First-principles data

formula  system  theory  remark  net Bader charge of the ruthenium atom in the ground state [e]  Q_Bader of Ru (final state, incl. core-hole charge) [e]
Ru(0001) slab with an ordered (2×2) overlayer of O adatoms in threefold hcp positions (¼ monolayer)  surface Ru atom (bonded to 9 Ru, and to Si of the adsorbate; 1.2 Å below the adsorbate-free surface's top heavy atom) beside reacted SiCl4 (split into Cl2Si (on O and Ru) and 2 × Cl (on Ru)), coverage 0.99 per nm²  r2SCAN on r2SCAN+rVV10 geometries  other products may be lower  -0.30  -0.60
bare RuAl(110) surface  surface Ru atom (bonded to 6 Al and 4 Ru, and to Cl of the adsorbate; 0.2 Å above the adsorbate-free surface's top heavy atom; one of 4 alike) beside intact adsorbed TaCl5, coverage 1.00 per nm²  r2SCAN on r2SCAN+rVV10 geometries  at best metastable, as a reacted form is lower  -1.44  -1.32